SG4 run on TeO3 (Pnna) finished: energy relative to the R-3c structure = 8.31 meV/atom
r2SCAN+SOC run on Lu2Se3 (P-3m1) finished: energy relative to the R-3c structure = 49.24 meV/atom